Computed values

Crystal; Theory; Remark; Adsorption energy of the adatom attached to the step from the lower terrace, free-atom reference (negative = bound) [eV]
single Nb adatom at an A step (with a square microfacet) of Os(0001); r²SCAN+rVV10; this method missed its lab check on metal adatoms; -8.274
a single W adatom at a close-packed step of Nb(110); RPBE; "the same calculation in r2SCAN+rVV10 missed its lab check on metal adatoms; the adatom is metastable, as it's lower once it enters or rearranges the surface; the slab's magnetism may be an artefact"; -6.490
single Hf atom adsorbed at a close-packed step of Ta(110); r²SCAN+rVV10; "this method missed its lab check on metal adatoms; the slab's magnetism may be an artefact"; -7.054
single Pt adatom at an A step (with a square microfacet) of Zr(0001); DFT (PBEsol); the same calculation in r2SCAN+rVV10 missed its lab check on metal adatoms; -8.436
single Au adatom at an A step (with a square microfacet) of Ag(111); DFT (PBEsol); the same calculation in r2SCAN+rVV10 missed its lab check on metal adatoms; -3.599
single Mn atom adsorbed at a close-packed step of Rh(100); r²SCAN+rVV10; "this method missed its lab check on metal adatoms; the program warned about an electronic state; the slab's magnetism may be an artefact"; -4.656
single Ti adatom at an A step (with a square microfacet) of Al(111); DFT (PBEsol); "the same calculation in r2SCAN+rVV10 missed its lab check on metal adatoms; the adatom is metastable, as it's lower once it enters or rearranges the surface"; -4.914
Zn/Pd(111) (single adatom, B step, triangular microfacet); DFT (PBEsol); "the same calculation in r2SCAN+rVV10 missed its lab check on metal adatoms; the program warned about an electronic state"; -2.855
Co/Ir(111) (single adatom, B step, triangular microfacet); r²SCAN+rVV10; "this method missed its lab check on metal adatoms; the program warned about an electronic state"; -4.934
Mg/Ti(0001) (single adatom, B step, triangular microfacet); DFT (PBEsol); the same calculation in r2SCAN+rVV10 missed its lab check on metal adatoms; -2.284